PBEsol run on PtNi3Al6 intermetallic in P3m1, trigonal finished: calculated bandgap energy = 0.00 eV